DFT results

Cu at the Σ3 (111)[1-10] symmetric tilt grain boundary in bcc W, interstitial, 5.75 solute atoms per nm²; r²SCAN; shortest Cu-W distance: 2.37 Å; Bader charge of the Cu solute: -0.57 e; expansion normal to the boundary, relative to the clean one: 0.53 Å